According to r²SCAN, Bi2Ir2O7 (space group Fd-3m) has an E_form of -1.11 eV atom⁻¹. According to r²SCAN with HSE06 band edges, the In/Cd2SeTe (001) contact (remark: this method failed a lab check: a barrier's change between two contacts on one III–V crystal; this method failed a lab check: a barrier's change between two nitrides or other such compounds on Si or Ge) has a Schottky barrier Φ_n of -0.124 eV and a Schottky barrier Φ_p of 1.22 eV.